Computed values

The reaction [C4H10O3P]H* + MoCl5 → [C4H10O3P]MoCl4* + HCl at a full inhibitor layer of butylphosphonic acid (bound by BuPO3H2 → PC4H10O3* + ½ H2; 5.4 per nm²) on clean tungsten (110) surface (in-plane cell area 1.48 nm²) was studied in r2SCAN+rVV10 (remark: not checked against measurements; from a constrained structure, not a true saddle), where its transition-state level, with the zero of energy at the separated reactants equals 0.37 eV.

The reaction [C4H7O]* + HfI4 → I* + [C4H7O]HfI3* at a full inhibitor layer of butanal (bound by butanal → C4H7O* + ½ H2; 3.8 per nm²) on clean ruthenium (0001) surface (in-plane cell area 1.57 nm²) was studied in r2SCAN+rVV10 (remark: not checked against measurements; from a constrained structure, not a true saddle; the top may be a constrained point on the way into the layer), where its transition-state level, with the zero of energy at the separated reactants equals -0.35 eV.

Within rev-vdW-DF2//r2SCAN+rVV10, the reaction O-H* + WF6 → O-WF5* + HF at a full inhibitor layer of (dimethylamino)trimethylsilane (bound by SiMe3(NMe2) + H* → SiC3H9* + C2H7N; 2.8 per nm²) on amorphous SiO2 with 4.1 OH per nm² (1.45 nm² cell) (remark: not checked against measurements; one patch of a glass that a learned potential made; the slab has a lower form) is found to have a transition-state level, with the zero of energy at the separated reactants of 1.73 eV, a reaction barrier from the adsorbed state of 1.99 eV, a transition-state destabilization by the inhibitor (positive if raised), inhibited minus uninhibited surface at their respective best sites of 1.53 eV, an energy of the adsorbed products relative to the separated reactants of 0.71 eV and a reaction energy including product desorption, relative to the separated reactants of 1.07 eV.

The reaction O-H* + Mo(PhEt)2 → O-Mo(PhEt)(PhEt·H)* (Mo(PhEt)2 = bis(ethylbenzene)molybdenum) at a full inhibitor layer of aniline (bound by aniline + OH* → C6H6N* + H2O; 4.5 per nm²) on amorphous Al₂O₃ surface bearing 7.2 OH groups per nm² (in-plane cell area 1.11 nm²) was studied in optB88-vdW//r2SCAN+rVV10 (remark: not checked against measurements; a structure isn't fully relaxed; a surface atom is drawn up, over an unknown barrier; from a constrained structure, not a true saddle; one patch of a glass that a learned potential made; the slab has a lower form), where its transition-state level, with the zero of energy at the separated reactants equals 8.53 eV and its transition-state destabilization by the inhibitor (positive if raised), inhibited minus uninhibited surface at their respective best sites equals 8.50 eV.

The reaction N-H* + MoCl5 → N-MoCl4* + HCl at a full inhibitor layer of octylphosphonic acid (bound by OctPO3H2 + NH2* → PC8H18O3* + NH3; 4.3 per nm²) on amorphous Si₃N₄, surface groups: 4.3 NH₂/nm² + 4.3 NH/nm² (in-plane cell area 1.16 nm²) was studied in rev-vdW-DF2//r2SCAN+rVV10 (remark: not checked against measurements; from a constrained structure, not a true saddle; its edge-sharing tetrahedra may be unusually reactive; one patch of a glass that a learned potential made; other bonds change too; the slab has a lower form), where its transition-state level, with the zero of energy at the separated reactants equals 4.54 eV, its reaction barrier from the adsorbed state equals 5.00 eV and its transition-state destabilization by the inhibitor (positive if raised), inhibited minus uninhibited surface at their respective best sites equals 5.38 eV.

Within r2SCAN+rVV10, the reaction O-H* + HfCp2Me2 → O-Hf(C5H5)2Me* + CH4 (HfCp2Me2 = bis(cyclopentadienyl)dimethylhafnium) at a full inhibitor layer of bis(dimethylamino)dimethylsilane (bound by SiMe2(NMe2)2 + H* → SiC4H12N* + C2H7N; 1.7 per nm²), less one molecule per cell, on amorphous HfO₂ surface bearing 6.7 OH groups per nm² (in-plane cell area 1.19 nm²) (remark: not checked against measurements; one patch of a glass that a learned potential made) is found to have a transition-state level, with the zero of energy at the separated reactants of -0.11 eV, a reaction barrier from the adsorbed state of 1.06 eV, a transition-state destabilization by the inhibitor (positive if raised), inhibited minus uninhibited surface at their respective best sites of 0.33 eV, an energy of the adsorbed products relative to the separated reactants of -2.38 eV and a reaction energy including product desorption, relative to the separated reactants of -2.14 eV.

The reaction C5H13O2Si* + H2 → C5H14O2Si + H* at a full inhibitor layer of trimethoxy(propyl)silane (bound by Si(nPr)(OMe)3 → SiC5H13O2* + CH3O*; 1.7 per nm²) on pristine (100) surface of TiN (in-plane cell area 1.78 nm²) was studied in rev-vdW-DF2//r2SCAN+rVV10 (remark: r2SCAN+rVV10 missed its lab check on layers' densities and losses; a higher saddle may lie on the way), where its transition-state level, with the zero of energy at the separated reactants equals 1.58 eV.